Calculated properties

TaVMn$_{2}$ [Fm$\bar{3}$m] was studied in DFT-r2SCAN, where its ratio of the second-greatest to the greatest of the three principal plasma energies equals 1, its share of sunlight that a flat surface absorbs equals 39 %, its transmittance of daylight through a film 10 nm thick equals 10 %, its plasmonic quality −ε1/ε2 at 633 nm equals 0.00, its reflectance at 633 nm equals 63 % and its contrast of the reflectance between polarisations at 633 nm equals 0 points.
Within DFT-r2SCAN, KLi$_{2}$Ba$_{4}$Ru$_{2}$H$_{15}$ [P$\bar{3}$m1] is found to have a formation energy of -0.56 eV per atom.
Au4Cd3Zn [Pmma] was studied in DFT-r2SCAN, where its density equals 13.71 g/cm³, its energy above competing phases equals 3 meV/atom, its cohesive energy equals 2.51 eV/atom and its states at Fermi level equals 0.24 per eV per atom.
TaMoN [P4/nmm] (gap: HSE06, wavelength: 365, period: 100, width: 30, height: 150) was studied in PBEsol, with independent particles, where its film's refractive index n at 365 nm equals 3.87 and its film's extinction coefficient k at 365 nm equals 3.04.
Ag$_{2}$BeGeTe$_{4}$ [I$\bar{4}$] (temperature: 300, bands: hse06, carriers: electrons, doping: 19) was studied in perturbation theory (r2SCAN), where its electronic permittivity, as AMSET was given it equals 11.3.
LaAuPb [P63mc] was studied in DFT-r2SCAN, where its formation energy equals -0.84 eV per atom.
ScInSe$_{2}$ [R$\bar{3}$m] (temperature: 300, bands: hse06, carriers: electrons, doping: 19) was studied in phonons at Γ and the response to a field (r2SCAN+rVV10), where its static permittivity, as AMSET was given it equals 40.7 and its polar phonon's effective energy equals 19 meV.
BaSrMg2Zn2P4 [P21/m] was studied in DFT-HSE06, where its calculated least direct gap equals 1.49 eV.